Calculated properties

Crystal & Space group & Theory & Remark & Shear modulus (Hill average) [GPa] & Young's modulus (Hill average) [GPa] & Elastic constant C11 [GPa] & Elastic constant C12 [GPa] & Elastic constant C13 [GPa] & Elastic constant C33 [GPa] \\
\hline
tetragonal ordered Mg0.2Hg0.4Zn0.4Se & I-4m2 & PET-MAD-S 1.6 (machine-learned potential) & - & 19.88 & 52.93 & 82.85 & 27.03 & 44.57 & 72.28 \\
tetragonal TaIr2Cu & P4/mmm & SevenNet-l3i5 (machine-learned potential) & - & 77.38 & 212.5 & 386.2 & 178.6 & 259.5 & 359.0 \\
tetragonal Sr2K2NiO2Se2 & I4/mmm & r2SCAN & doubtful & 31.03 & 77.96 & 96.60 & 51.33 & 24.46 & 90.99 \\
tetragonal CaZnN & P42/mmc & SevenNet-l3i5 (machine-learned potential) & - & 36.59 & 94.75 & 161.5 & 59.90 & 47.04 & 92.21 \\